DFT results

a-Ge0.24Sb0.37Se0.39 by r2SCAN+rVV10 (remark: a learned potential made the glass) -> constant-volume specific heat (harmonic approximation, 100 K) 0.198 J/(g K), constant-volume specific heat (harmonic approximation, 150 K) 0.230 J/(g K), constant-volume specific heat (harmonic approximation, 200 K) 0.245 J/(g K), constant-volume specific heat (harmonic approximation, 250 K) 0.252 J/(g K), constant-volume specific heat (harmonic approximation, 300 K) 0.257 J/(g K), constant-volume specific heat (harmonic approximation, 400 K) 0.261 J/(g K)
a-In0.08As0.16Te0.76 by r2SCAN+rVV10 (remark: a learned potential made the glass) -> constant-volume specific heat (harmonic approximation, 100 K) 0.174 J/(g K), constant-volume specific heat (harmonic approximation, 150 K) 0.193 J/(g K), constant-volume specific heat (harmonic approximation, 200 K) 0.200 J/(g K), constant-volume specific heat (harmonic approximation, 250 K) 0.204 J/(g K), constant-volume specific heat (harmonic approximation, 300 K) 0.206 J/(g K), constant-volume specific heat (harmonic approximation, 400 K) 0.208 J/(g K)
a-HfAlLaOxNy (Hf:Al:La = 50:25:25, O:N = 89:11) by r2SCAN+rVV10 (remark: a learned potential made the glass) -> constant-volume specific heat (harmonic approximation, 500 K) 0.376 J/(g K), constant-volume specific heat (harmonic approximation, 600 K) 0.389 J/(g K)
a-BSiOxNy (B:Si = 54:46, O:N = 75:25) by r2SCAN+rVV10 (remark: a learned potential made the glass) -> constant-volume specific heat (harmonic approximation, 500 K) 1.09 J/(g K), constant-volume specific heat (harmonic approximation, 600 K) 1.18 J/(g K)
amorphous Si59P27Al14 oxide by r2SCAN+rVV10 (remark: a learned potential made the glass) -> constant-volume specific heat (harmonic approximation, 500 K) 0.966 J/(g K), constant-volume specific heat (harmonic approximation, 600 K) 1.03 J/(g K)
a-B0.65Al0.19Si0.1Mg0.06O1.52 by r2SCAN+rVV10 (remark: a learned potential made the glass) -> constant-volume specific heat (harmonic approximation, 100 K) 0.323 J/(g K), constant-volume specific heat (harmonic approximation, 150 K) 0.482 J/(g K), constant-volume specific heat (harmonic approximation, 200 K) 0.623 J/(g K), constant-volume specific heat (harmonic approximation, 250 K) 0.746 J/(g K), constant-volume specific heat (harmonic approximation, 300 K) 0.852 J/(g K), constant-volume specific heat (harmonic approximation, 400 K) 1.02 J/(g K)
a-Si0.56Ge0.24Mg0.2O1.8 by r2SCAN+rVV10 (remark: a learned potential made the glass) -> constant-volume specific heat (harmonic approximation, 500 K) 0.852 J/(g K), constant-volume specific heat (harmonic approximation, 600 K) 0.900 J/(g K)
a-As0.33Te0.67 by r2SCAN+rVV10 (remark: a learned potential made the glass) -> constant-volume specific heat (harmonic approximation, 100 K) 0.181 J/(g K), constant-volume specific heat (harmonic approximation, 150 K) 0.203 J/(g K), constant-volume specific heat (harmonic approximation, 200 K) 0.212 J/(g K), constant-volume specific heat (harmonic approximation, 250 K) 0.217 J/(g K), constant-volume specific heat (harmonic approximation, 300 K) 0.220 J/(g K), constant-volume specific heat (harmonic approximation, 400 K) 0.222 J/(g K)
a-Si0.32Al0.28B0.2Zn0.2O1.56 by r2SCAN+rVV10 (remark: a learned potential made the glass) -> constant-volume specific heat (harmonic approximation, 500 K) 0.898 J/(g K), constant-volume specific heat (harmonic approximation, 600 K) 0.953 J/(g K)
a-In0.78Ga0.17Sn0.05O1.52 by r2SCAN+rVV10 (remark: a learned potential made the glass) -> constant-volume specific heat (harmonic approximation, 500 K) 0.434 J/(g K), constant-volume specific heat (harmonic approximation, 600 K) 0.447 J/(g K)
amorphous Ti51Al49 oxide by r2SCAN+rVV10 (remark: a learned potential made the glass) -> constant-volume specific heat (harmonic approximation, 100 K) 0.223 J/(g K), constant-volume specific heat (harmonic approximation, 150 K) 0.386 J/(g K), constant-volume specific heat (harmonic approximation, 200 K) 0.524 J/(g K), constant-volume specific heat (harmonic approximation, 250 K) 0.634 J/(g K), constant-volume specific heat (harmonic approximation, 300 K) 0.717 J/(g K), constant-volume specific heat (harmonic approximation, 400 K) 0.829 J/(g K)
a-Si–B–C–H (64 at.% Si, 18 at.% B, 5 at.% C and 13 at.% H, 2.414 g/cm3) by r2SCAN+rVV10 (remark: a learned potential made the glass) -> constant-volume specific heat (harmonic approximation, 100 K) 0.297 J/(g K), constant-volume specific heat (harmonic approximation, 150 K) 0.476 J/(g K), constant-volume specific heat (harmonic approximation, 200 K) 0.620 J/(g K), constant-volume specific heat (harmonic approximation, 250 K) 0.731 J/(g K), constant-volume specific heat (harmonic approximation, 300 K) 0.815 J/(g K), constant-volume specific heat (harmonic approximation, 400 K) 0.928 J/(g K)
amorphous Ta64Ba36 oxide by r2SCAN+rVV10 (remark: a learned potential made the glass) -> constant-volume specific heat (harmonic approximation, 500 K) 0.336 J/(g K), constant-volume specific heat (harmonic approximation, 600 K) 0.346 J/(g K)
a-Ta0.57La0.43O2.07 by r2SCAN+rVV10 (remark: a learned potential made the glass) -> constant-volume specific heat (harmonic approximation, 500 K) 0.351 J/(g K), constant-volume specific heat (harmonic approximation, 600 K) 0.362 J/(g K)
a-In0.57Hf0.25Zn0.18O1.535 by r2SCAN+rVV10 (remark: a learned potential made the glass) -> constant-volume specific heat (harmonic approximation, 100 K) 0.156 J/(g K), constant-volume specific heat (harmonic approximation, 150 K) 0.224 J/(g K), constant-volume specific heat (harmonic approximation, 200 K) 0.277 J/(g K), constant-volume specific heat (harmonic approximation, 250 K) 0.314 J/(g K), constant-volume specific heat (harmonic approximation, 300 K) 0.341 J/(g K), constant-volume specific heat (harmonic approximation, 400 K) 0.375 J/(g K)
a-SiO2–Na2O (81.5 mol% SiO2, 18.5 mol% Na2O) by r2SCAN+rVV10 (remark: a learned potential made the glass) -> constant-volume specific heat (harmonic approximation, 100 K) 0.326 J/(g K), constant-volume specific heat (harmonic approximation, 150 K) 0.484 J/(g K), constant-volume specific heat (harmonic approximation, 200 K) 0.609 J/(g K), constant-volume specific heat (harmonic approximation, 250 K) 0.710 J/(g K), constant-volume specific heat (harmonic approximation, 300 K) 0.794 J/(g K), constant-volume specific heat (harmonic approximation, 400 K) 0.919 J/(g K)
a-Zn0.58Ga0.24Si0.18O1.3 by r2SCAN+rVV10 (remark: a learned potential made the glass) -> constant-volume specific heat (harmonic approximation, 500 K) 0.625 J/(g K), constant-volume specific heat (harmonic approximation, 600 K) 0.648 J/(g K)
a-SiBOxNy (Si:B = 70:30, O:N = 69:31) by r2SCAN+rVV10 (remark: a learned potential made the glass) -> constant-volume specific heat (harmonic approximation, 100 K) 0.240 J/(g K), constant-volume specific heat (harmonic approximation, 150 K) 0.394 J/(g K), constant-volume specific heat (harmonic approximation, 200 K) 0.532 J/(g K), constant-volume specific heat (harmonic approximation, 250 K) 0.651 J/(g K), constant-volume specific heat (harmonic approximation, 300 K) 0.754 J/(g K), constant-volume specific heat (harmonic approximation, 400 K) 0.915 J/(g K)
amorphous Si54Ge27Al19 oxide by r2SCAN+rVV10 (remark: a learned potential made the glass; the cells have voids) -> constant-volume specific heat (harmonic approximation, 100 K) 0.250 J/(g K), constant-volume specific heat (harmonic approximation, 150 K) 0.381 J/(g K), constant-volume specific heat (harmonic approximation, 200 K) 0.488 J/(g K), constant-volume specific heat (harmonic approximation, 250 K) 0.576 J/(g K), constant-volume specific heat (harmonic approximation, 300 K) 0.649 J/(g K), constant-volume specific heat (harmonic approximation, 400 K) 0.758 J/(g K)
Co0.42Fe0.39B0.19 amorphous alloy by DFT (r2SCAN) (remark: a learned potential made the glass) -> constant-volume specific heat (harmonic approximation, 500 K) 0.487 J/(g K), constant-volume specific heat (harmonic approximation, 600 K) 0.495 J/(g K)
W0.58Al0.21Zr0.21 amorphous alloy by DFT (r2SCAN) (remark: a learned potential made the glass) -> constant-volume specific heat (harmonic approximation, 500 K) 0.185 J/(g K), constant-volume specific heat (harmonic approximation, 600 K) 0.186 J/(g K)
a-Ge0.29Sb0.12Se0.37S0.22 by r2SCAN+rVV10 (remark: a learned potential made the glass) -> constant-volume specific heat (harmonic approximation, 500 K) 0.338 J/(g K), constant-volume specific heat (harmonic approximation, 600 K) 0.341 J/(g K)
a-Hf0.53Ti0.19Ta0.18Zr0.1O2.09 by r2SCAN+rVV10 (remark: a learned potential made the glass) -> constant-volume specific heat (harmonic approximation, 500 K) 0.381 J/(g K), constant-volume specific heat (harmonic approximation, 600 K) 0.394 J/(g K)
a-In0.57Mg0.3Al0.13O1.35 by r2SCAN+rVV10 (remark: a learned potential made the glass) -> constant-volume specific heat (harmonic approximation, 100 K) 0.183 J/(g K), constant-volume specific heat (harmonic approximation, 150 K) 0.281 J/(g K), constant-volume specific heat (harmonic approximation, 200 K) 0.358 J/(g K), constant-volume specific heat (harmonic approximation, 250 K) 0.415 J/(g K), constant-volume specific heat (harmonic approximation, 300 K) 0.456 J/(g K), constant-volume specific heat (harmonic approximation, 400 K) 0.508 J/(g K)
Fe0.67Zr0.2B0.13 amorphous alloy by DFT (r2SCAN) (remark: a learned potential made the glass) -> constant-volume specific heat (harmonic approximation, 100 K) 0.230 J/(g K), constant-volume specific heat (harmonic approximation, 150 K) 0.305 J/(g K), constant-volume specific heat (harmonic approximation, 200 K) 0.347 J/(g K), constant-volume specific heat (harmonic approximation, 250 K) 0.372 J/(g K), constant-volume specific heat (harmonic approximation, 300 K) 0.388 J/(g K), constant-volume specific heat (harmonic approximation, 400 K) 0.406 J/(g K)
Ti0.5Al0.5 amorphous alloy by DFT (r2SCAN) (remark: a learned potential made the glass; some cells are partly ordered) -> constant-volume specific heat (harmonic approximation, 500 K) 0.638 J/(g K), constant-volume specific heat (harmonic approximation, 600 K) 0.646 J/(g K)
amorphous B45C37H18 at 2.397 g/cm³ by r2SCAN+rVV10 (remark: a learned potential made the glass; the glass is under strong stress) -> constant-volume specific heat (harmonic approximation, 500 K) 1.64 J/(g K), constant-volume specific heat (harmonic approximation, 600 K) 1.84 J/(g K)
a-SiBCaOxNy (Si:B:Ca = 88:6:6, O:N = 32:68) by r2SCAN+rVV10 (remark: a learned potential made the glass) -> constant-volume specific heat (harmonic approximation, 100 K) 0.190 J/(g K), constant-volume specific heat (harmonic approximation, 150 K) 0.342 J/(g K), constant-volume specific heat (harmonic approximation, 200 K) 0.480 J/(g K), constant-volume specific heat (harmonic approximation, 250 K) 0.601 J/(g K), constant-volume specific heat (harmonic approximation, 300 K) 0.703 J/(g K), constant-volume specific heat (harmonic approximation, 400 K) 0.858 J/(g K)
a-In0.52Zn0.36Sn0.12O1.38 by r2SCAN+rVV10 (remark: a learned potential made the glass) -> constant-volume specific heat (harmonic approximation, 500 K) 0.454 J/(g K), constant-volume specific heat (harmonic approximation, 600 K) 0.466 J/(g K)
a-In0.8Al0.13Zn0.07O1.465 by r2SCAN+rVV10 (remark: a learned potential made the glass) -> constant-volume specific heat (harmonic approximation, 500 K) 0.451 J/(g K), constant-volume specific heat (harmonic approximation, 600 K) 0.464 J/(g K)
Fe0.48Co0.22B0.3 amorphous alloy by DFT (r2SCAN) (remark: a learned potential made the glass) -> constant-volume specific heat (harmonic approximation, 500 K) 0.537 J/(g K), constant-volume specific heat (harmonic approximation, 600 K) 0.549 J/(g K)
amorphous B45Si32Zr23 oxynitride with 20% N by r2SCAN+rVV10 (remark: a learned potential made the glass) -> constant-volume specific heat (harmonic approximation, 100 K) 0.228 J/(g K), constant-volume specific heat (harmonic approximation, 150 K) 0.356 J/(g K), constant-volume specific heat (harmonic approximation, 200 K) 0.465 J/(g K), constant-volume specific heat (harmonic approximation, 250 K) 0.557 J/(g K), constant-volume specific heat (harmonic approximation, 300 K) 0.635 J/(g K), constant-volume specific heat (harmonic approximation, 400 K) 0.755 J/(g K)